DFT results

Cs5Bi2 (space group Ibam) by r2SCAN => ratio of the two largest principal plasma energies (smaller/larger) 0.72, solar absorptance α_s (flat surface) 76 %, visible light transmittance of a film 10 nm thick 53 %, plasmonic quality factor −ε_1/ε_2 at 633 nm 0.00, power reflection coefficient at 633 nm 25 %, reflectance contrast between polarisations at 633 nm 6 points
monoclinic Al2Zr4S (space group #12) by r²SCAN+rVV10 => ratio of the two largest principal plasma energies (smaller/larger) 0.66, solar absorptance α_s (flat surface) 47 %, visible light transmittance of a film 10 nm thick 26 %, plasmonic quality factor −ε_1/ε_2 at 633 nm 0.00, power reflection coefficient at 633 nm 51 %, reflectance contrast between polarisations at 633 nm 6 points
Pd5Ge (space group C2/m) by r²SCAN+rVV10 => ratio of the two largest principal plasma energies (smaller/larger) 0.92, solar absorptance α_s (flat surface) 33 %, visible light transmittance of a film 10 nm thick 24 %, plasmonic quality factor −ε_1/ε_2 at 633 nm 0.53, power reflection coefficient at 633 nm 66 %, reflectance contrast between polarisations at 633 nm 6 points
tetragonal Sc4BiTe3 (space group #139) by r²SCAN+rVV10 => ratio of the two largest principal plasma energies (smaller/larger) 1, solar absorptance α_s (flat surface) 57 %, visible light transmittance of a film 10 nm thick 52 %, plasmonic quality factor −ε_1/ε_2 at 633 nm 0.00, power reflection coefficient at 633 nm 27 %, reflectance contrast between polarisations at 633 nm 1 points